Calculated properties

Within DFT-PBE, ScBN2 (No. 59) (keeping the InBN2 lattice) is found to have a theoretical bandgap of 0.9 eV.

Within PW91, Re2KS6 (No. 227) (remark: doubtful: it includes the strain energy of another functional's geometry) is found to have a formation enthalpy of -0.2 eV atom⁻¹.

ordered Zr0.2Ti0.8N (No. 87) was studied in rSCAN (remark: doubtful: it includes the strain energy of another functional's geometry), where its formation enthalpy equals -1.9 eV atom⁻¹.

Within DFT-PBEsol, Ga4NPSb2 (No. 160) is found to have a lattice parameter a of 3.927 angstrom, a c-axis lattice parameter of 39.21 angstrom, a calculated density of 5.397 g/cm^3 and a mean NN distance of 2.318 angstrom.